Computed values

perovskite-phase SrTiO<sub>3</sub> with 2 indium substituted for titanium and 1 oxygen vacancy for every 8 formula units, most favorable arrangement found, cell and ions relaxed, space group P1, referred to pseudo-cubic axes a ≤ b ≤ c | r2SCAN+rVV10 (remark: this method missed its lab check; the cell is polar, so this may be a frozen ferroelectric's response; omits the quantum motion that keeps real SrTiO3 non-polar) | wavenumber of the soft transverse optical phonon polarised along a 82 1/cm | b-axis soft-mode frequency 50 1/cm | soft phonon frequency for polarization along c 50 1/cm | Δε<sub>soft</sub>/ε<sub>ion</sub> along a 0.28 | soft-mode fraction of the ionic dielectric tensor component ε<sub>ion</sub>,bb 0.19 | relative weight of the soft mode in the phonon part of the permittivity (E ∥ c) 0.11
KTaO<sub>3</sub> crystallized in a perovskite lattice, (001)-oriented film under +3% biaxial strain, Amm2 phase, pseudocubic axes with a ≤ b | GGA-PBEsol (remark: the same calculation in r2SCAN+rVV10 missed its lab check; r2SCAN+rVV10 missed a lab check of how strain shifts anatase's soft mode; the soft mode is very sensitive to the pseudopotentials) | wavenumber of the soft transverse optical phonon polarised along a 223 1/cm | b-axis soft-mode frequency 223 1/cm | soft phonon frequency for polarization along c 221 1/cm | Δε<sub>soft</sub>/ε<sub>ion</sub> along a 0.39 | soft-mode fraction of the ionic dielectric tensor component ε<sub>ion</sub>,bb 0.39 | relative weight of the soft mode in the phonon part of the permittivity (E ∥ c) 0.88
Ruddlesden-Popper form of Sr<sub>3</sub>Ti<sub>2</sub>O<sub>7</sub>, (001) film clamped to the lattice of LaNiO3, space group Ccce, the ideal Ruddlesden-Popper cell's axes a ≤ b | GGA-PBEsol (remark: the same calculation in r2SCAN+rVV10 missed its lab check; r2SCAN+rVV10 missed a lab check of how strain shifts anatase's soft mode) | wavenumber of the soft transverse optical phonon polarised along a 122 1/cm | b-axis soft-mode frequency 122 1/cm | soft phonon frequency for polarization along c 204 1/cm | Δε<sub>soft</sub>/ε<sub>ion</sub> along a 0.11 | soft-mode fraction of the ionic dielectric tensor component ε<sub>ion</sub>,bb 0.11 | relative weight of the soft mode in the phonon part of the permittivity (E ∥ c) 0.41
KNbO<sub>3</sub> crystallized in a perovskite lattice, coherently strained (001) film, biaxial ε<sub>∥</sub> = 0%, R3m symmetry, referred to pseudocubic axes with b ≥ a | LDA (remark: the same calculation in r2SCAN+rVV10 missed its lab check; the cell is polar, so this may be a frozen ferroelectric's response; r2SCAN+rVV10 missed a lab check of how strain shifts anatase's soft mode) | wavenumber of the soft transverse optical phonon polarised along a 154 1/cm | b-axis soft-mode frequency 154 1/cm | soft phonon frequency for polarization along c 155 1/cm | Δε<sub>soft</sub>/ε<sub>ion</sub> along a 0.55 | soft-mode fraction of the ionic dielectric tensor component ε<sub>ion</sub>,bb 0.55 | relative weight of the soft mode in the phonon part of the permittivity (E ∥ c) 0.71
TiO<sub>2</sub> in the rutile structure with Sc on 2 of the Ti sites and 1 O site left vacant in 8 formula units, lowest-energy configuration found, (110) film epitaxially strained to SnO<sub>2</sub>, space group Cm, axes of the ideal rutile cell with a ≤ b | GGA-PBEsol (remark: the same calculation in r2SCAN+rVV10 missed its lab check; for one orientation of the dopants; the cell is polar, so this may be a frozen ferroelectric's response; r2SCAN+rVV10 missed a lab check of how strain shifts anatase's soft mode; undoped rutile TiO2 comes out much too soft) | wavenumber of the soft transverse optical phonon polarised along a 118 1/cm | b-axis soft-mode frequency 118 1/cm | soft phonon frequency for polarization along c 88 1/cm | Δε<sub>soft</sub>/ε<sub>ion</sub> along a 0.13 | soft-mode fraction of the ionic dielectric tensor component ε<sub>ion</sub>,bb 0.11 | relative weight of the soft mode in the phonon part of the permittivity (E ∥ c) 0.21
anatase TiO2 with 1 Be for Ti and 2 F for O in 8 formula units, lowest arrangement found, stress-free, space group P1, the ideal anatase cell's axes a ≤ b | GGA-PBEsol (remark: the same calculation in r2SCAN+rVV10 missed its lab check; the cell is polar, so this may be a frozen ferroelectric's response) | wavenumber of the soft transverse optical phonon polarised along a 129 1/cm | b-axis soft-mode frequency 229 1/cm | soft phonon frequency for polarization along c 343 1/cm | Δε<sub>soft</sub>/ε<sub>ion</sub> along a 0.13 | soft-mode fraction of the ionic dielectric tensor component ε<sub>ion</sub>,bb 0.19 | relative weight of the soft mode in the phonon part of the permittivity (E ∥ c) 0.16
perovskite-type SrTiO<sub>3</sub> co-doped on the Ti sublattice with 1 Zn and 2 Ta per 8 formula units, most favorable arrangement found, cell and ions relaxed, space group P1, referred to pseudo-cubic axes a ≤ b ≤ c | LDA (remark: the same calculation in r2SCAN+rVV10 missed its lab check; the cell is polar, so this may be a frozen ferroelectric's response; its symmetry isn't settled; omits the quantum motion that keeps real SrTiO3 non-polar) | wavenumber of the soft transverse optical phonon polarised along a 105 1/cm | b-axis soft-mode frequency 106 1/cm | soft phonon frequency for polarization along c 133 1/cm | Δε<sub>soft</sub>/ε<sub>ion</sub> along a 0.32 | soft-mode fraction of the ionic dielectric tensor component ε<sub>ion</sub>,bb 0.26 | relative weight of the soft mode in the phonon part of the permittivity (E ∥ c) 0.23
rocksalt MgO, (111) film clamped to the lattice of TiN, space group R-3m, pseudocubic axes a ≤ b ≤ c | LDA (remark: the same calculation in r2SCAN+rVV10 missed its lab check; functionals give different space groups; r2SCAN+rVV10 missed a lab check of how strain shifts anatase's soft mode) | wavenumber of the soft transverse optical phonon polarised along a 409 1/cm | b-axis soft-mode frequency 409 1/cm | soft phonon frequency for polarization along c 409 1/cm | Δε<sub>soft</sub>/ε<sub>ion</sub> along a 0.33 | soft-mode fraction of the ionic dielectric tensor component ε<sub>ion</sub>,bb 0.33 | relative weight of the soft mode in the phonon part of the permittivity (E ∥ c) 0.33
TiO<sub>2</sub> in the rutile structure with Al on 2 of the Ti sites and 1 O site left vacant in 16 formula units, one special quasirandom structure, stress-free, monoclinic Cm, axes of the ideal rutile cell ordered a ≤ b | GGA-PBEsol (remark: the same calculation in r2SCAN+rVV10 missed its lab check; the cell is polar, so this may be a frozen ferroelectric's response; undoped rutile TiO2 comes out much too soft) | wavenumber of the soft transverse optical phonon polarised along a 63 1/cm | b-axis soft-mode frequency 63 1/cm | soft phonon frequency for polarization along c 63 1/cm | Δε<sub>soft</sub>/ε<sub>ion</sub> along a 0.48 | soft-mode fraction of the ionic dielectric tensor component ε<sub>ion</sub>,bb 0.48 | relative weight of the soft mode in the phonon part of the permittivity (E ∥ c) 0.10
rutile TiO<sub>2</sub>, (111) film biaxially strained by +1%, space group C2/c, indexed on the ideal rutile cell with a ≤ b | LDA (remark: the same calculation in r2SCAN+rVV10 missed its lab check; its symmetry isn't settled; r2SCAN+rVV10 missed a lab check of how strain shifts anatase's soft mode; undoped rutile TiO2 comes out much too soft) | wavenumber of the soft transverse optical phonon polarised along a 93 1/cm | b-axis soft-mode frequency 93 1/cm | soft phonon frequency for polarization along c 80 1/cm | Δε<sub>soft</sub>/ε<sub>ion</sub> along a 0.12 | soft-mode fraction of the ionic dielectric tensor component ε<sub>ion</sub>,bb 0.12 | relative weight of the soft mode in the phonon part of the permittivity (E ∥ c) 0.40
rutile-type TiO<sub>2</sub>–HfO<sub>2</sub> superlattice with (001) interfaces, space group P42/mnm, 2 cation layers alternating with 1, stress-free, rutile prototype axes with b ≥ a | LDA (remark: the same calculation in r2SCAN+rVV10 missed its lab check; the rutile cell can't hold a distortion that may lower it; functionals give different space groups; undoped rutile TiO2 comes out much too soft) | wavenumber of the soft transverse optical phonon polarised along a 65 1/cm | b-axis soft-mode frequency 65 1/cm | soft phonon frequency for polarization along c 201 1/cm | Δε<sub>soft</sub>/ε<sub>ion</sub> along a 0.11 | soft-mode fraction of the ionic dielectric tensor component ε<sub>ion</sub>,bb 0.11 | relative weight of the soft mode in the phonon part of the permittivity (E ∥ c) 0.92
RP-phase Sr<sub>3</sub>Ti<sub>2</sub>O<sub>7</sub> co-doped with 1 Al and 1 Nb at the Ti site per 2 f.u., lowest arrangement found, stress-free, space group Amm2, the ideal Ruddlesden-Popper cell's axes a ≤ b | r2SCAN+rVV10 (remark: this method missed its lab check) | wavenumber of the soft transverse optical phonon polarised along a 153 1/cm | b-axis soft-mode frequency 153 1/cm | soft phonon frequency for polarization along c 197 1/cm | Δε<sub>soft</sub>/ε<sub>ion</sub> along a 0.29 | soft-mode fraction of the ionic dielectric tensor component ε<sub>ion</sub>,bb 0.29 | relative weight of the soft mode in the phonon part of the permittivity (E ∥ c) 0.30